{"compound": "polar orthorhombic (Pca21) Hf0.5Zr0.5O2 with C on 12.5% of the cation sites", "system": "zero external stress, one Hf14Zr14C4O64 SQS supercell, one domain, index 1 for the long axis and 3 for the polar axis, pointing along P relative to fluorite", "method": "r2SCAN+rVV10", "remark": "not checked against measurements; uncertain, as one strain is very soft; functionals disagree widely", "d33 [pm/V]": -0.5}
{"compound": "In-substituted wurtzite GaN (8.33% cation-site substitution)", "system": "fully relaxed, single Ga44In4N48 SQS, single domain", "method": "DFT-PBEsol", "remark": "the same calculation in r2SCAN+rVV10 missed its lab check", "d33 [pm/V]": 3.0, "d31 [pm/V]": -1.6, "d15 [pm/V]": -3.5, "thin-film piezoelectric coefficient d33,f along c, substrate-clamped [pm/V]": 2.19}
{"compound": "polar orthorhombic (Pca21) ZrO2 with Y on 12.5% of the cation sites and F on 6.25% of the anion sites", "system": "zero external stress, one Zr28Y4O60F4 SQS supercell, one domain, index 1 for the long axis and 3 for the polar axis, pointing along P relative to fluorite", "method": "DFT-r2SCAN", "remark": "not checked against measurements", "d33 [pm/V]": -1.7, "d31 [pm/V]": -3.0, "d32 [pm/V]": -2.4, "d15 [pm/V]": -3.0, "d24 [pm/V]": 8.3, "thin-film piezoelectric coefficient d33,f along c, substrate-clamped [pm/V]": -3.33}
{"compound": "B-substituted wurtzite GaN (4.17% cation-site substitution)", "system": "fully relaxed, single Ga46B2N48 SQS, single domain", "method": "DFT-r2SCAN", "remark": "the same calculation in r2SCAN+rVV10 missed its lab check", "d33 [pm/V]": 2.2, "d31 [pm/V]": -1.2, "d15 [pm/V]": -2.5, "thin-film piezoelectric coefficient d33,f along c, substrate-clamped [pm/V]": 1.65}